Simulation summary

Compound	System	Functional	Remark	Mixing energy relative to isostructural MoSe$_{2}$ and WSe$_{2}$ sheets [meV/atom]
Mo$_{3}$WSe$_{8}$	2D sheet	Stillinger-Weber (force field)	doubtful: the cell and its end members may not have kept one structure	0.234
MoWSe$_{4}$	2D sheet	DFT (PBEsol)	doubtful: the cell and its end members may not have kept one structure	-1.661